## film of tetragonal TiAlN₂(001) [rock salt (100)] on monoclinic lutetium tantalate (010)
r2SCAN+rVV10 with HSE06 band edges results
remark: this method failed a lab check: a barrier's change between two metals on one substrate
Schottky barrier to the conduction band: 1.05 eV
Schottky barrier to the valence band: 4.65 eV

## CuAu(101) in contact with calcium molybdate (112)
r2SCAN+rVV10 results
remark: this method failed a lab check: a work of adhesion's change between two substrates
ideal work of separation (W_sep): 0.58 J/m2
interfacial work of adhesion (bounded above by 2γ of the metal): 0.58 J/m2
contact angle (CA): 126 deg